We ran LAK with a full core hole on r2SCAN geometries on an O atom (neighbours Ga at 1.82 Å (which has 4 O), Zn at 1.97 Å (4 O), In at 2.07 Å (5 O)) in amorphous In-Ga-Zn oxide (In:Ga:Zn = 3:2:1) (defect-free, quenched sample 2, 1 eV broadening, energy scale calibrated to ZnO's measured peak) (remark: not checked against measurements; a learned potential made the glass) and found that its O K-edge absorption intensity at the top of peak 1 of 2 (as a cross section) is 1.16 Mb and its X-ray absorption cross-section σ at the 2nd of 2 O K-edge peaks is 0.35 Mb.

When the removal of one surface atom as NH3(g) on GaN(0001), with OH on three in four of the top Ga atoms and H2O on the rest, after adsorbing 7.6 HF per nm² (1.05 nm² cell) is calculated with RPBE//r2SCAN+rVV10 (remark: not checked against measurements; a rebuilt layer, which a real surface needn't reach; an upper bound; the polar slab has an unscreened field; the starting surface has a lower form), the ΔE_removal at the most favorable site found, with any ligands drawn from the surface is 1.02 eV.

When rs-GaN with 16.7 cation% Ca and 8.33 cation% Nb (no applied stress, one SQS realization with cell contents Ga36Ca8Nb4N48) is calculated with r2SCAN+rVV10, the effective CN of Ga is 4.4, the mean bond distance of Ga to its bonded neighbours is 2.033 Å, the effective CN of Nb is 4.8, the mean bond distance of Nb to its bonded neighbours is 2.051 Å, the effective CN of Ca is 5.7 and the mean bond distance of Ca to its bonded neighbours is 2.418 Å.

When a surface Al atom (bonded to 3 N, and to I of the adsorbate; level with the adsorbate-free surface's top heavy atom) beside intact adsorbed SiH2I2 on clean AlN(10-10) (1.08 nm⁻² coverage) is calculated with PBEsol ΔSCF on r2SCAN+rVV10 geometries (remark: its lab check passed, but had no case like this; its calibration, in a metal, may not carry over; at best metastable, as a reacted form is lower), the Al 2p3/2 binding energy (referenced to the vacuum level of the adsorbate-free surface, calibrated to one measured line) is 77.89 eV.

We ran r²SCAN on a defect pair of a tungsten-on-hafnium substitution and a lutetium-on-hafnium substitution in monoclinic hafnium oxide (charge +1, atom: O with 1 W at 1.86 Å, 1 Hf at 2.19 Å and 1 Lu at 2.35 Å, 1.9 Å from the defect) and found that its O Bader charge q (ground state) is -1.15 e and its Δq_Bader(O) relative to the pristine bulk is 0.15 e.

When an O atom (neighbours Ga at 1.83 Å (which has 4 O), Zn at 1.92 Å (4 O), Zn at 2.03 Å (4 O), Zn at 2.14 Å (3 O); 2.46 Å from the defect) at an O vacancy (charge 0; the missing O was bonded to 1 Ga and 2 Zn; nearest metals Zn at 1.6 Å, Zn at 1.6 Å, Ga at 2.4 Å, Zn at 2.7 Å and Zn at 2.8 Å) in amorphous Ga-Zn oxide (Ga:Zn = 1:5) (1 eV broadening, energy scale calibrated to ZnO's measured peak) is calculated with LAK with a full core hole on r2SCAN geometries (remark: such values missed their lab check; a learned potential made the glass), the E_onset (O K-edge, σ = 0.25 Mb) is 532.28 eV, the intensity-weighted mean energy of the O K-edge absorption (528–548 eV) is 538.64 eV and the O K-edge absorption peak energy (single peak) is 535.5 eV.

We ran HSE06 on r2SCAN+rVV10 geometries on AbA/BcB/AbA/CaC/AbA-stacked 5-layer MoSe2 (stacking order: bottom → top, anions: uppercase) (remark: not checked against measurements) and found that its VB edge position at Γ relative to E_vac on the upper side is -5.415 eV, its layer-resolved VBM weight (layer 1, numbered bottom to top) is 10 %, its layer-resolved VBM weight (layer 2, numbered bottom to top) is 40 %, its layer-resolved VBM weight (layer 3, numbered bottom to top) is 35 %, its layer-resolved VBM weight (layer 4, numbered bottom to top) is 13 % and its layer-resolved VBM weight (layer 5, numbered bottom to top) is 2 %.

When an ordered alloy with Sb on 1 of 8 P sites in InP (F-43m) (neutral In8P7Sb cell of symmetry F-43m, in tension along [111], other stresses relaxed) is calculated with GGA-PBEsol, the true axial stress σ_t under 1% tensile strain is 0.97 GPa, the true axial stress σ_t under 2.5% tensile strain is 2.44 GPa, the true axial stress σ_t under 5% tensile strain is 4.80 GPa, the true axial stress σ_t under 7.5% tensile strain is 6.95 GPa, the true axial stress σ_t under 10% tensile strain is 8.84 GPa and the true axial stress σ_t under 12.5% tensile strain is 10.3 GPa.

We ran LC-ωPBE-D3(BJ)/SMD//B3LYP-D4 on aqueous In-As scission with OH⁻ as the etching species (In(OH)2(H2O)-AsH2 cluster for InAs) (1 M etchant, +4 explicit H2O, hydrolytic cleavage) (remark: this method missed its lab check; the metal has fewer neighbors than in many solids, so may react far more easily than its film; the metal may hold too few waters; ωB97M-V's barriers on metals are below measured ones) and found that its Δ‡G at 25 °C (greatest increase from the reactants or any preceding local minimum) is 105.1 kJ mol⁻¹ and its log10 of the per-bond transition state theory rate in s⁻¹ at 25 °C in 1 M etchant is -5.6.

We ran ωB97M-V/SMD//B3LYP-D4 on the ZrO2 model cluster Zr(OH)F2-OZr(OH)3 at the first transition state of its zirconium–oxygen bond cleavage by HCl in aqueous medium (3 further explicit waters, etchant at 1 mol/L, its parts already together, a path on which the metal first binds the new group; at this point: Zr-Cl forms) and found that its Zr-O Wiberg bond order (bond to the leaving group) is 0.56, its charge of the central Zr in Knizia's intrinsic atomic orbital scheme is 1.88 e, its partial charge on the leaving oxygen from intrinsic atomic orbital analysis is -0.81 e and its WBI of the forming Zr–Cl bond is 0.12.

We ran HSE06 on C on Si's site near the interface of nitrided SiO2 on the polar faces of 4H-SiC (1.1 Å into the 4H-SiC from interface 2, the C face, (000-1), of 4H-SiC against nitrided SiO2, at a site bonded to 2 C + 2 N) (remark: one site in one model; its rebonding leaves an atom further out short of a bond; this method missed its lab check) and found that its isotropic HFCC (29Si) of the atom with the largest spin population, charge state +1 is -579.3 MHz.

We ran r2SCAN+rVV10 on the etch step (*O)SiF2(CH3) + HF(g) + NH3(g) → *OH + NH3(g) + SiF3(CH3)(g) (HF breaking the last Si-O back bond, with NH3 as the proton's relay) on low-cristobalite SiO2(101) carrying 4.9 single silanol (≡Si–OH) sites per nm² (1.63 nm² supercell) (remark: not checked against measurements; a proton is already shared or passed in the adsorbed state) and found that its coadsorption energy E_coads of both reactant molecules (negative = bound) is -1.82 eV.